Within SG4, AlB₂N₃ in Imm2 is found to have an atomic volume of 7.2 A^3/atom.
GaLa₃Zn₂ in P4/mmm (-1.5% biaxial strain in the (100) plane) was studied in r2SCAN, where its atomic volume equals 26.3 A^3/atom.
B2PAs in P-4m2 (at 16 GPa) was studied in r2SCAN, where its atomic volume equals 11.6 A^3/atom.
NbS₆Ta₂W in R3 was studied in PBEsol, where its atomic volume equals 17.1 A^3/atom.